DFT results

W2SO5 (P4mm, No. 99), +1.5% biaxial strain parallel to (110), zero out-of-plane strain / PBEsol (remark: doubtful: it relaxed to a cell whose proportions differ from the given one's by over 8%) / computed band gap 0.48 eV
NiRuGe (P4/nmm, No. 129) / PBEsol / computed band gap 0.00 eV
Pt2Ir3La (P6/mmm, No. 191) / LDA / computed band gap 0.00 eV
rock-salt NaBr (Fm-3m), +1.12% shear strain between [110] and [001] / HSE06 / computed band gap 5.32 eV; vs measured: unstrained NaBr (NaCl structure, Fm-3m): band gap 7.5 eV (approximate value)